At the transition-state theory on optB88-vdW//r2SCAN+rVV10 level, the reaction C6H6O3P* + H* → C6H6 + HO3P* at a full inhibitor layer of phenylphosphonic acid (bound by PhPO3H2 + OH* → PC6H5O3* + H* + H2O; 3.3 per nm²) on a-HfO₂ slab with 6.7 surface OH per nm² (1.19 nm² supercell) (remark: r2SCAN+rVV10 missed its lab check on layers' densities and losses; one patch of a glass that a learned potential made) shows a kB T² d ln k_fwd/dT at 250 °C of 2.24 eV and a decadic logarithm of the rate constant for the forward step in s⁻¹ at 250 °C of -8.4.

According to transition-state theory on rev-vdW-DF2//r2SCAN+rVV10, the reaction CCTBA → Co2(CO)6* + C6H10* (CCTBA = dicobalt hexacarbonyl tert-butylacetylene) at a full inhibitor layer of aniline (bound by aniline → C6H6N* + ½ H2; 4.5 per nm²) on bare TiN(100) surface (cell footprint 1.78 nm², gas pressure set to 10 Pa) (remark: not checked against measurements; a surface atom is drawn up, over an unknown barrier; from a constrained structure, not a true saddle; its electronic state is in doubt; the inhibitors move aside, over an unknown barrier; with estimated vibrations) has a log10 of the first-order rate constant for reaction of the adsorbed species, in s⁻¹, at 250 °C of -41.4.